DFT results

Q: What does DFT-LDA give for the (100) ZrTa2Ga9 surface (C2/m) (20.7 Å thick film)?
A: The work function is 4.32 eV.

Task: estimate the DFT (PBEsol) result for a film, in (110) orientation, of IrCoAl2 (roughly 8 angstroms thick).
Answer: work function 5.02 eV